Computed values

PBEsol gives a single Mn atom adsorbed at the B step edge (triangular microfacet) of Ru(0001) an energy at the step's foot relative to the terrace of -0.608 eV.

PBEsol gives a single Hf adatom at a B step (with a triangular microfacet) of Cu(111) (remark: the adatom is metastable, as it's lower once it enters or rearranges the surface) an energy at the step's foot relative to the terrace of -1.161 eV.

RPBE gives a single Al adatom at a B step (with a triangular microfacet), with W in every second site of its edge, of Al(111) (remark: the added element's arrangement is assumed) an energy at the step's foot relative to the terrace of -1.136 eV.

RPBE predicts that a single In adatom at a close-packed step of Nb(110) (remark: the slab's magnetism may be an artefact) has an energy at the step's foot relative to the terrace of -0.705 eV.